First-principles data

Calculations on Hf3Ti3Te4Se2 (space group R32) (1 + 1 superlattice) with r2SCAN meta-GGA yield a formation energy from the elements of -0.89 eV atom⁻¹.